DFT results

Task: estimate the GW (G₀W₀@LDA) result for cubic BaO3Ti.
Answer: theoretical smallest direct gap 3.207 eV
Measurements on it find a band gap of 3.41 eV (thermal gap from high-temperature equilibrium conductivity (above 600 C), conductivity minimum vs PO2).

Q: What does revPBE give for As3GaIn2 (space group P3m1, trigonal) (keeping the In2GaP3 lattice)?
A: The theoretical smallest direct gap is 0.190 eV.

Task: estimate the HSE06@PBE result for BePb4S4Se (space group Cm, monoclinic).
Answer: theoretical smallest direct gap 1.662 eV

Q: What does HSEsol give for O6Pb2SnTi (space group Pmm2, orthorhombic)?
A: The theoretical smallest direct gap is 3.345 eV.

Q: What does DFT (PBE) give for Ba2YGaS5 (space group Cmc21) (-0.5% biaxial strain in the (010) plane)?
A: The theoretical smallest direct gap is 1.709 eV.

Q: What does PBE0@PBE give for P4Zn (space group P4_12_12, tetragonal)?
A: The theoretical smallest direct gap is 1.990 eV.

Q: What does r2SCAN meta-GGA give for HfTi3O8 (space group Cmmm) (+3% biaxial strain in the (100) plane, other dimensions held)?
A: The theoretical smallest direct gap is 2.340 eV.

Task: estimate the HSE06@PBE result for trigonal O2SY2.
Answer: theoretical smallest direct gap 4.387 eV

Task: estimate the r2SCAN meta-GGA result for C2SiTi (space group P3m1, trigonal) (+2% biaxial strain parallel to (0001), zero out-of-plane strain).
Answer: theoretical smallest direct gap 1.293 eV

Task: estimate the HSE06 hybrid DFT result for CdI2-type HfS2.
Answer: theoretical smallest direct gap 2.703 eV

Task: estimate the PBE0+D3(BJ) result for Cd2Mg3O5 (space group Immm, orthorhombic).
Answer: theoretical smallest direct gap 4.164 eV

Task: estimate the DFT-LDA result for Cs2F2GaH4Li (space group C2/m, monoclinic) (uniaxial strain ∥ [001]: -1%).
Answer: theoretical smallest direct gap 2.312 eV